First-principles data

Task: estimate the LDA result for a Mn-for-Hf substitution (MnHf) in AlB2-type HfB₂ (1 in 8) (remark: doubtful: it includes the strain energy of another functional's geometry).
Answer: substitutional energy 3.84 eV

Task: estimate the SOGGA result for Si substituting for Al in La4AgZn2Al (R-3m) (1 in 4) (remark: doubtful: it includes the strain energy of another functional's geometry).
Answer: substitutional energy -0.65 eV

Q: What does rSCAN give for Zn₂Li₂Rb₂TeS₃ (C2, monoclinic) (remark: doubtful: it includes the strain energy of another functional's geometry)?
A: The E_f is -1.22 eV/atom.

Task: estimate the HSE result for a Na-for-Nb substitution (NaNb) in NbS (P3̄m1, trigonal) (1 in 18) (remark: doubtful: it includes the strain energy of another functional's geometry).
Answer: substitutional energy -0.24 eV

Task: estimate the AM05 result for a Ge-for-C substitution (GeC) (site 3 of 3) in 6H-SiC (1 in 24) (remark: doubtful: it includes the strain energy of another functional's geometry).
Answer: substitutional energy 4.61 eV

Task: estimate the r2SCAN+D3(BJ) result for an As-for-S substitution (As_S) (site 4 of 4) in MoTaV₂S₈ (Pmm2, orthorhombic) (1 in 16).
Answer: unit cell dimension a 3.259 Å, unit-cell edge length b 11.95 Å, c-axis lattice parameter 5.651 Å, average of the 3 shortest interatomic distances from the doping site 2.422 Å and atomic volume change ΔΩ/Ω0 1.537 %

Task: estimate the r2SCAN+D3(BJ)+SOC result for Ta₂NbV₂C₅ (R3̄m, rhombohedral) (remark: doubtful: the cells may differ in a second way, such as a distortion that only some of them made, so their differences needn't come from the stated change).
Answer: density of states within about 0.4 eV of the Fermi energy 0.402 states/eV per atom

Task: estimate the rVV10 result for a Co-for-In substitution (CoIn) in beta-InSe (P6₃/mmc, hexagonal) (1 in 16).
Answer: computed occupied-unoccupied gap 0.000 eV

Q: What does r²SCAN give for a Cs-for-Ba substitution (CsBa) in Sn₃Au₄Ba₂Sb (C222, orthorhombic) (1 in 6) (remark: doubtful: it includes the strain energy of another functional's geometry)?
A: The substitutional energy is 2.10 eV.

Task: estimate the EAM (force field) result for CoW₄MoTa₆ (Imm2, orthorhombic).
Answer: average volume per atom 16.5 A^3/atom

Q: What does MVS give for a Cl-for-S substitution (ClS) (site 2 of 2) in Sc₆Se₂S₃ (C2/m, monoclinic) (1 in 9)?
A: The density of states within about 0.4 eV of the Fermi energy is 0.543 states/eV per atom.

Task: estimate the v2-sregTM result for Ta₂TiGe₂ (P4/mbm, tetragonal).
Answer: computed band gap Eg 0.00 eV